crystal, symmetry, case, functional, remark, result
LaAgO3, R-3c, initial symmetry R3c, revPBE, -, energy relative to the R-3c structure 0.00 meV/atom
Al4As3P, P-43m, -, PET-OMat-S+D3(BJ) (machine-learned potential), without LO-TO splitting, highest zone-center phonon frequency 404 cm⁻¹
In3B5As8, Pm, -, PBEsol, -, density of states within about 0.4 eV of the Fermi level 0.257 states/eV per atom
In2GaAlO4, P-31m, -, MACE-MPA-0 (machine-learned potential), -, bulk modulus 129 GPa